gas-phase ion-pair formation e⁻ + Ir(allyl)(CO)2 → Ir(allyl)(CO)⁻ + CO⁺ + e⁻ by PBE0-D3(BJ)//ωB97X-D3(BJ) (remark: not checked against measurements) → thermochemical threshold energy at 0 K 15.44 eV
dissociative ionization of gaseous AlCl(PH3) by electron impact to give AlCl + PH3⁺ + 2 e⁻ by CCSD(T)//ωB97X-D3(BJ) (remark: not checked against measurements) → thermochemical threshold energy at 0 K 9.88 eV
gas-phase dissociative electron attachment e⁻ + AlH2(NMe3) → AlH(NMe3) + H⁻ by B2GP-PLYP-D3(BJ)//ωB97X-D3(BJ) (remark: not checked against measurements) → thermochemical threshold energy at 0 K 2.00 eV
gas-phase dissociative electron attachment e⁻ + AlCl(NEt2) → Al(NEt2) + Cl⁻ by r2SCAN-D4//ωB97X-D3(BJ) (remark: not checked against measurements) → thermochemical threshold energy at 0 K 0.08 eV
gas-phase DEA reaction Sc(SiH3)Cl2 + e⁻ → Sc(SiH3)Cl⁻ + Cl by CCSD(T)//ωB97X-D3(BJ) (remark: not checked against measurements) → thermochemical threshold energy at 0 K 3.81 eV
gas-phase DEA reaction Si(SiH3)F3 + e⁻ → Si(SiH3)F2⁻ + F by PBE0-D3(BJ)//ωB97X-D3(BJ) (remark: not checked against measurements) → thermochemical threshold energy at 0 K 4.70 eV
gas-phase dissociative ionization e⁻ + SiF3(StBu) → SiF2(StBu) + F⁺ + 2 e⁻ by B2GP-PLYP-D3(BJ)//ωB97X-D3(BJ) (remark: not checked against measurements) → thermochemical threshold energy at 0 K 24.17 eV
the gas-phase dissociative electron attachment e⁻ + MoOFCl → MoFCl + O⁻ by ωB97M-V//ωB97X-D3(BJ) (remark: not checked against measurements) → thermochemical threshold energy at 0 K 5.12 eV
gas-phase dissociative electron attachment e⁻ + ZrCpMe → ZrCp⁻ + CH3 by r2SCAN-D4//ωB97X-D3(BJ) (remark: not checked against measurements) → thermochemical threshold energy at 0 K 2.18 eV
the gas-phase dissociative electron attachment e⁻ + Cu(acac)(PF3) → Cu(PF3)⁻ + acac, acac: acetylacetonato by B2GP-PLYP-D3(BJ)//ωB97X-D3(BJ) (remark: not checked against measurements) → thermochemical threshold energy at 0 K 3.47 eV
gas-phase ion-pair formation e⁻ + SiEt(NMe2)2 → SiEt(NMe2)⁺ + NMe2⁻ + e⁻ by B2GP-PLYP-D3(BJ)//ωB97X-D3(BJ) (remark: not checked against measurements) → thermochemical threshold energy at 0 K 9.16 eV
Cl-atom loss on electron ionization of gaseous MoSCl3 (products: MoSCl2⁺ + Cl + 2 e⁻) by B2GP-PLYP-D3(BJ)//ωB97X-D3(BJ) (remark: not checked against measurements; spin-contaminated) → thermochemical threshold energy at 0 K 12.24 eV
the gas-phase dissociative ionization e⁻ + SiBr2I → SiBrI + Br⁺ + 2 e⁻ by r2SCAN-D4//ωB97X-D3(BJ) (remark: not checked against measurements) → thermochemical threshold energy at 0 K 14.34 eV
gas-phase dissociative electron attachment e⁻ + Hf(OMe)3 → Hf(OMe)2⁻ + OCH3 by PBE0-D3(BJ)//ωB97X-D3(BJ) (remark: not checked against measurements) → thermochemical threshold energy at 0 K 4.58 eV
gas-phase dissociative electron attachment e⁻ + In(SiMe3)Cl2 → In(SiMe3)Cl + Cl⁻ by r2SCAN-D4//ωB97X-D3(BJ) (remark: not checked against measurements) → thermochemical threshold energy at 0 K 0.34 eV
gas-phase dissociative electron attachment e⁻ + IrMe(CO)4 → IrMe(CO)3⁻ + CO by r2SCAN-D4//ωB97X-D3(BJ) (remark: not checked against measurements) → thermochemical threshold energy at 0 K -0.34 eV